Computed values

platinum hafnium germanide (Pt2HfGe) [P6_3/mmc, No. 194]; r2SCAN meta-GGA; magnetization M 0.00 μ_B/atom